Calculated properties

PBEsol run on wurtzite GaN with Sc on 20.8% of the cation sites, stress-free, one quasi-random Ga38Sc10N48 cell finished: a-axis length = 3.252 angstrom, c = 5.204 angstrom
harmonic transition-state theory on rev-vdW-DF2 run on the reaction CH3CH2CH3* → CH3CH2CH2* + H* on Al-terminated Al3Ti(110) (remark: this method missed its lab check on barriers) finished: log10 kf(200 °C) in s⁻¹ = -4.1, log10 kf(300 °C) in s⁻¹ = -1.3, log10 kf(400 °C) in s⁻¹ = 0.6, log10 of the reverse rate constant in s⁻¹ at 300 °C, per site at unit coverages = 3.6, log10 of the fraction of gas-phase collisions with the surface that lead to reaction at 300 °C = -14.1
optB88-vdW//rev-vdW-DF2 run on CF₂O* → CFO* + F* on Ru(0001) (remark: the same calculation in rev-vdW-DF2 missed its lab check) finished: ETS − EIS, with the adsorbed reactant as initial state = 0.06 eV, transition-state energy referenced to the vapour-phase reactant = -0.85 eV
LAK on r2SCAN geometries run on amorphous In-Ga-Zn-O (In:Ga:Zn = 4:1:1), O atom (bonded to 3 In and 1 Ga; 2.97 Å from the defect) at an O vacancy holding two H (charge +2; as one H on metal and a hydroxyl; the missing O was bonded to 2 In, 1 Ga and 1 Zn; nearest metals In at 1.6 Å, Ga at 2.4 Å, In at 2.5 Å, Zn at 2.8 Å and In at 3.7 Å) (remark: such values missed their lab check; a learned potential made the glass) finished: ¹⁷O quadrupole coupling C_Q (eQV_zz/h) = 3.34 MHz
r2SCAN + Boltzmann transport with electron-phonon scattering run on L12 lanthanum tristannide (remark: this method missed its lab check) finished: resistivity due to electron-phonon scattering at 295 K = 26.8 μΩ cm, phonon-limited electron mean free path at 295 K, calculated as ρλ divided by the phonon-limited resistivity = 3.56 nm
rev-vdW-DF2 with spin-orbit coupling run on vertical stack of monolayer GaS (top) and polar monolayer α-In₂Se₃ (bottom), 2×2/√3×√3 interface, twist θ = 30°, polar sheet strained to commensurability, its P away from GaS, contact on its CN = 6 side (remark: not checked against measurements) finished: valence band maximum relative to the vacuum above (at 0.62 of the way from Γ to M in the supercell's folded zone) = -6.241 eV, contribution of layer 1 from the bottom to the valence band maximum = 34 %, contribution of layer 2 from the bottom to the valence band maximum = 66 %, CBM energy vs. upper vacuum level (supercell Γ point) = -5.716 eV, layer-projected weight of the conduction band minimum (CBM) on layer 1 from the bottom = 91 %, layer-projected weight of the conduction band minimum (CBM) on layer 2 from the bottom = 9 %
transition-state theory on r2SCAN+rVV10 run on amorphous HfO2 with 6.7 OH per nm², reaction O-[C3H7Cl2Si]* + Hf(NMe2)4 → O-Hf(NMe2)3* + [C3H7Cl2Si]NMe2* (Hf(NMe2)4 = tetrakis(dimethylamido)hafnium) at a full inhibitor layer of trichloro(propyl)silane (bound by Si(nPr)Cl3 + H* → SiC3H7Cl2* + HCl; 2.5 per nm²), 1.19 nm² cell, gas at 10 Pa (remark: not checked against measurements; one patch of a glass that a learned potential made; with estimated vibrations) finished: log10(A / s⁻¹) for the reaction from the adsorbed state at 250 °C = 8.6, log10 of the rate constant from the adsorbed state in s⁻¹ at 250 °C = -16.5
PBEsol ΔSCF on r2SCAN geometries run on monoclinic HfO2(010) between Mo(110) electrodes, O atom (bonded to 2 Mo at 2.15 to 2.27 Å and 2 Hf at 2.17 to 2.21 Å; 1.6 Å into the monoclinic HfO2(010) from the electrode's outer plane) in a stack (remark: atoms' shifts narrowly missed their lab check; one small model of the interface; the shift's zero is unsure by a few tenths of an eV) finished: ΔEB(O 1s) relative to the m-HfO₂(010) average taken 3–5.5 Å from the metal electrode = -0.18 eV, O 1s binding energy shift due to initial-state effects, relative to the line averaged over the region of monoclinic HfO₂(010) lying 3 to 5.5 Å from the metal = 0.57 eV, O 1s core-level shift (CLS), final-state part only, relative to the mean BE 3–5.5 Å from the metal in the monoclinic HfO₂(010) layer = -0.75 eV